Calculated properties

r2SCAN gives Rb3V5O14 (No. 157) an energy above hull (E_hull) of 0.0 meV per atom, a crystal binding energy relative to isolated atoms of 5.52 eV atom⁻¹ and a theoretical density of 3.50 g/cm^3.

r2SCAN predicts that PbZnF6 (No. 148) has an energy above hull (E_hull) of 0.0 meV per atom, a crystal binding energy relative to isolated atoms of 3.49 eV atom⁻¹, a theoretical density of 5.80 g/cm^3 and a SOC-corrected formation energy of -2.252 eV atom⁻¹.